DFT results

compound; space group; theory; polycrystalline transverse sound velocity [km/s]; Debye temperature derived from elastic moduli [K]
Ni₅CuCoPt; I2₁2₁2₁; EAM (force field); 2.549; 379.7
Al5GaN6; P31m; PBEsol; 5.570; 838.2
Mg₃SbAs; C2/m; PBE; 2.250; 259.3
Mg₇CaSi₄; P4̄3m; MACE-MPA-0+D3(BJ) (machine-learned potential); 3.980; 474.9
GaAlIn₂O₆; Cm; PBE; 3.255; 466.7
Hf₂YB₆; R3̄m; PET-OMAD-S (machine-learned potential); 4.600; 689.5
ordered Al₀.₇₅In₀.₂₅P; P4̄3m; GFN1-xTB (tight binding); 3.189; 375.5
SnSi2N4; Pm; PBEsol; 3.997; 579.3
In₃AlGa₄O₁₂; R3; MACE-MPA-0 (machine-learned potential); 3.426; 513.9
Mg4AsBrCl4; Amm2; PBEsol; 1.964; 224.1
LuInTa2O8; P2; SevenNet-l3i5 (machine-learned potential); 2.680; 384.1
Os₃BeMn₄Ti₈; Pm3̄m; PET-OMat-S (machine-learned potential); 2.923; 405.3
AgNa₃F₄; Pm3̄m; PET-MAD-S 1.6 (machine-learned potential); 2.363; 332.8
ordered K₂Se₀.₇₅S₀.₂₅; Pm3̄m; PET-OMat-S+D3(BJ) (machine-learned potential); 1.759; 177.9
PbSr₂BaO; P4/mmm; MACE-MPA-0 (machine-learned potential); 2.184; 231.3
WV₃Ti₆Si₆; P312; PET-MAD-S 1.6 (machine-learned potential); 4.304; 581.9